First-principles data

With r2SCAN meta-GGA, we obtain for Pb4S2Se3Sn (space group R-3m) a calculated minimum direct band gap of 0.431 eV.
With r2SCAN+D4, we obtain for C28H30O2S2 (space group P-1) (at 3 GPa) (remark: doubtful: the cell isn't fully relaxed) a calculated minimum direct band gap of 0.714 eV.
With r2SCAN meta-GGA, we obtain for CCuNO (space group Cm) (+2.4% axial strain in the [010] direction) a calculated minimum direct band gap of 2.840 eV.
Calculations on InScTe3 (space group Cmc21) (ε = -4.5% along [100], all other strain components zero) with M08-HX yield a calculated minimum direct band gap of 3.587 eV.
Calculations on Hg2Cd4S3Se3 (space group P3m1) (on the lattice of Hg2Zn4S3Se3) with r2SCAN meta-GGA yield a calculated minimum direct band gap of 0.652 eV.
Calculations on Hg2Mg3Se5 (space group R3m) with HSE06 hybrid DFT yield a calculated minimum direct band gap of 1.034 eV.
With M05, we obtain for 15R-CSi (+1.6% axial strain in the [1-100] direction) a calculated minimum direct band gap of 4.985 eV. As measured, unstrained CSi (cubic, F-43m) has a smallest direct gap of 6.0 eV (300 K).
Calculations on C4H20B4Cl2N2O6 (space group P-1) (+0.8% axial strain in the [010] direction) with rMS-RPBEl yield a calculated minimum direct band gap of 4.264 eV.